According to PBEsol on HSE06 geometries, Nb on Hf's site next to Si on Hf's site in monoclinic HfO2 [P21/c] (charge -2, spin 1/2, about C1 symmetry) (remark: may be spin-contaminated) has a N↑ − N↓ summed over all Hf atoms of 0.09 electrons, a N↑ − N↓ summed over all Nb atoms of 1.32 electrons, a N↑ − N↓ summed over all O atoms of 0.12 electrons and a N↑ − N↓ summed over all Si atoms of -0.52 electrons.